Task: estimate the MS-PBEl result for In4NPAs2 in P3m1 (remark: doubtful: it includes the strain energy of another functional's geometry).
Answer: formation energy from the elements 0.03 eV/atom

Q: What does DFT (PBEsol) give for monoclinic Ge2Te in C2/m, monoclinic?
A: The formation energy from the elements is 0.09 eV/atom.

Task: estimate the DFT (PBEsol) result for orthorhombic BaIn in Cmcm, orthorhombic.
Answer: formation energy from the elements -0.42 eV/atom

Q: What does hybrid DFT (HSE06) give for trigonal NiAl5 in P-3m1, trigonal (remark: doubtful: it includes the strain energy of another functional's geometry)?
A: The formation energy from the elements is -0.17 eV/atom.

Q: What does MACE-MPA-0 (machine-learned potential) give for rhombohedral Hf3N2 in R-3c, rhombohedral?
A: The formation energy from the elements is -1.50 eV/atom.

Q: What does SCAN give for tetragonal Fe2TlS2 in I4/mmm, tetragonal (remark: doubtful: it includes the strain energy of another functional's geometry)?
A: The formation energy from the elements is -0.30 eV/atom.

Q: What does PET-OMat-S (machine-learned potential) give for rhombohedral BaCa2Cu2Ga2 in R-3m, rhombohedral?
A: The formation energy from the elements is -0.25 eV/atom.

Q: What does MACE-MPA-0 (machine-learned potential) give for tetragonal La2Pd4P3 in I-4m2, tetragonal?
A: The formation energy from the elements is -1.09 eV/atom.

Task: estimate the mBEEF result for ZrNbGe in P4/nmm.
Answer: formation energy from the elements -0.75 eV/atom

Task: estimate the SevenNet-0 (machine-learned potential) result for hexagonal FeCoAs in P-62m, hexagonal.
Answer: formation energy from the elements -0.15 eV/atom

Task: estimate the DFT (PBEsol) result for triclinic Ag2Ga2STe3 in P1, triclinic (P1 ordering, 58% unlike pairs).
Answer: formation energy from the elements -0.23 eV/atom

Task: estimate the DFT (r2SCAN) result for cubic TaAu3 in Fm-3m, cubic.
Answer: formation energy from the elements 0.04 eV/atom